4H-SiC, interstitial cobalt (Co_{i}), 4H polytype, charge 0, spin 1/2, about Cs symmetry by DD-PBE0 on HSE06 geometries (remark: this charge is never the stable one) → net unpaired spin on all carbon atoms combined 0.20 electrons, net unpaired spin on all cobalt atoms combined 0.78 electrons, net unpaired spin on all silicon atoms combined 0.02 electrons
β-Si3N4 in P6_3/m, no. 176, complex formed by phosphorus incorporated on the silicon sublattice and carbon incorporated on the nitrogen sublattice (PSi–CN), charge +1, spin 1/2, on the N site with 3 Si at a mean 1.73 Å, about Cs symmetry by DD-PBE0 on HSE06 geometries → net unpaired spin on all carbon atoms combined 0.71 electrons, net unpaired spin on all nitrogen atoms combined 0.24 electrons, net unpaired spin on all phosphorus atoms combined 0.03 electrons, net unpaired spin on all silicon atoms combined 0.03 electrons
C in Fd-3m, Cl on C's site, charge 0, spin 3/2, about C2v symmetry by r2SCAN on HSE06 geometries (remark: the ground state is unsure) → net unpaired spin on all carbon atoms combined 2.44 electrons, net unpaired spin on all chlorine atoms combined 0.56 electrons
sinoite (Si2N2O), complex formed by a nitrogen-site vacancy and carbon incorporated on the nitrogen sublattice (VN–CN), charge -1, spin 1/2, about C1 symmetry by DFT-HSE06 → net unpaired spin on all carbon atoms combined 0.00 electrons, net unpaired spin on all nitrogen atoms combined 0.20 electrons, net unpaired spin on all oxygen atoms combined 0.07 electrons, net unpaired spin on all silicon atoms combined 0.74 electrons
α-quartz SiO2 in P3_221, no. 154, complex formed by carbon incorporated on the silicon sublattice and carbon incorporated on the silicon sublattice (CSi–CSi), charge +1, spin 1/2, about C1 symmetry by DFT-HSE06 → net unpaired spin on all carbon atoms combined 0.00 electrons, net unpaired spin on all oxygen atoms combined 1.00 electrons, net unpaired spin on all silicon atoms combined 0.00 electrons
Si, complex formed by interstitial carbon and a substitutional sulfur impurity (C_{i}–S_{Si}), charge +1, spin 1/2, about Cs symmetry by DFT-HSE06 → net unpaired spin on all carbon atoms combined 0.57 electrons, net unpaired spin on all sulfur atoms combined 0.01 electrons, net unpaired spin on all silicon atoms combined 0.41 electrons